Computed values

DFT-r2SCAN run on MgZr6Fe2 in Immm finished: ΔEf = 0.08 eV atom⁻¹
DFT-r2SCAN run on tetragonal Mg₉In₂Ga in P4/mmm, tetragonal finished: ΔEf = -0.10 eV atom⁻¹
DFT-r2SCAN run on orthorhombic V₆ZnGa in Amm2, orthorhombic finished: ΔEf = -0.13 eV atom⁻¹
DFT-r2SCAN run on orthorhombic Y₂FeSn₆ in Cmmm, orthorhombic finished: ΔEf = -0.38 eV atom⁻¹
r²SCAN+rVV10 run on monoclinic Ag₃NpI₂Br₆ in C2/m, monoclinic finished: ΔEf = -0.84 eV atom⁻¹
r²SCAN+rVV10 run on orthorhombic K₄Ag₂AsP in Amm2, orthorhombic finished: ΔEf = -0.46 eV atom⁻¹
DFT-r2SCAN run on tetragonal Mg₅Zn₂In in I4/mcm, tetragonal finished: ΔEf = -0.07 eV atom⁻¹
DFT-r2SCAN run on Ag3In4 in P-3 finished: ΔEf = 0.00 eV atom⁻¹